Computed values

Calculations on Li₅Sn₂(0001) surface (space group R-3m) (19.8 Å film) with DFT-LDA yield a D(E) averaged from about 0.2 eV below to about 0.2 eV above E_F of 0.367 states/eV per atom.
Calculations on Cu₂ScN₂I (space group I-4m2) with DFT (PBE) yield a volume per atom of 15 Å^3/atom.
With DFT (PBEsol), we obtain for cubic GaSb a frequency of the highest optical mode at Γ in the computed cell of 219.9 1/cm.
With DFT-LDA, we obtain for a neutral Sn vacancy (next to 1 C) in Sn3CGe2 (space group P3m1) (24-atom cell, from the pure elements) (remark: doubtful: it includes the strain energy of another functional's geometry) a formation energy of 2.1 eV.
Calculations on ScGaO₃ (space group R32) with r2SCAN meta-GGA yield a formation energy of -2.9 eV per atom.
With PET-OMat-S (machine-learned potential), we obtain for Pb substituting for Ga (site 1 of 2) in In2GaN3 (space group P3m1) (1 in 6) a substitution energy of 2.2 eV.
Calculations on Ga₂Al₃As₅(11-20) surface (space group R3m) (6.1 Å film) with DFT-LDA (remark: doubtful: it includes the strain energy of another functional's geometry) yield an E_surf of 0.9 J m⁻².
Calculations on D019 WCo₃ (space group P6₃/mmc) with DFT (PBE) yield an a-axis length of 5.107 angstrom and a lattice parameter c of 4.094 angstrom. Experiment gives WCo3 (P63/mmc) a = 5.13, c = 4.13 Å (Ni3Sn type (D0_19), X-ray diffraction).
Calculations on substitutional antimony on the zinc site in ZnCo₂S₄ (space group I4₁/amd) (1 in 4) with DFT-LDA (remark: doubtful) yield a net magnetic moment of the simulation cell (spin only) of 0.003 μ_B and a largest atomic spin magnetic moment of 0.000 μ_B.
With PBE+D3(BJ), we obtain for substitutional selenium on the tellurium site in Cd₃HgTe₄ (space group P-43m) (1 in 16) (remark: doubtful: it includes the strain energy of another functional's geometry) a substitution energy of -0.3 eV.
Calculations on the (001) surface of SnS2 (space group Fd-3m) (13.2 Å film) with PW91 yield a calculated bandgap energy of 0.8 eV. In experiments on bulk SnS2 (P-3m1), the band gap is 2.17 eV.
With DFT (PBEsol), we obtain for the (110) surface of RbAuO (space group I4/mmm) (14.0 Å film) an ionisation energy of 3.3 eV.